DFT results

Compound & Case & Theory & Remark & C_Q(¹⁷O) [MHz] \\
\hline
amorphous InGaZnO4 & O atom (bonded to 2 Ga and 1 Zn; 3.67 Å from the defect) at interstitial H (charge -1; as H on metal; nearest metals Zn at 1.7 Å, Ga at 1.8 Å, Zn at 2.7 Å, Ga at 2.9 Å and Zn at 3.0 Å) & LAK on r2SCAN geometries & such values missed their lab check; a learned potential made the glass; usually not the lowest form at this charge & 5.07 \\